Calculated properties

We ran DFT-r2SCAN on cubic PtAl2 (Fm-3m, cubic) (CaF2 prototype, tensile axis ∥ [111], all other σ_ij = 0) (remark: past the first instability in r2SCAN) and found that its shortest interatomic distance d(Pt–Al) at the highest stress for pairs that were neighbours before straining is 2.53 Å, its max. Pt-Al interatomic distance at max. stress (zero-strain neighbor list) is 3.26 Å, its shortest Al–Al bond length at peak stress among bonds present in the unstrained crystal is 2.98 Å and its longest Al–Al bond length at peak stress (bonds as defined in the unstrained crystal) is 3.33 Å.